Computed values

At the r²SCAN level, an F atom in an interstitial site at the Σ5 (310) symmetric tilt grain boundary with tilt axis [001] in fluorite CoSi2 (area per solute atom of 0.89 nm²) (remark: not checked against measurements) shows a segregation energy from its most stable form, which pushes one Co off its site into an interstice, in bulk CoSi2 (negative if bound) (most stable site) of -1.48 eV.